Simulation summary

Crystal, Space group, Functional, Theoretical band gap Eg [eV]
MgBeMo3O8, P3m1, HSE06, 3.15
AlAu4Zn3, R-3m, r²SCAN, 0.00
B4Co3Ni, Pm, r²SCAN, 0.00
AsO3V, R-3, HSE06, 2.84
PtSnS, R3, HSE06, 0.53
Al4InSb5, I-4, DD-r²SCANH with spin-orbit coupling, 1.62
LiMgBeBC2, Pmma, r²SCAN, 0.00
Bi4Nb6NiTe10, I-43m, r²SCAN+rVV10, 0.45
beta-lutetium borate, -, G0W0 with spin-orbit coupling, 7.93
Al2As4Zn3, Amm2, HSE06, 0.00
CsBr3 (cesium tribromide), P63/mmc, HSE06+D3, 1.45
As2Be3Po2Si, P-4m2, HSE06, 0.95
Al4CuGaSe8, P-42m, DD-r²SCANH with spin-orbit coupling, 2.34
MgSi7C7, P3m1, HSE06, 2.06
AsCdSb3Zn, P41, HSE06, 0.98
V2Mn3Fe4Si3, Imm2, r²SCAN, 0.00